Computed values

Zr$_{10}$Zn$_{3}$Bi$_{3}$ in P$\bar{6}$2m, no. 189 by r2SCAN meta-GGA → reflectance at a wavelength of 450 nm 42 %, reflectance at a wavelength of 550 nm 50 %, reflectance at a wavelength of 633 nm 53 %, reflectance at a wavelength of 650 nm 54 %
BaPt$_{4}$Si$_{12}$ in Im$\bar{3}$, no. 204 by r2SCAN meta-GGA → reflectance at a wavelength of 450 nm 44 %, reflectance at a wavelength of 550 nm 41 %, reflectance at a wavelength of 633 nm 48 %, reflectance at a wavelength of 650 nm 50 %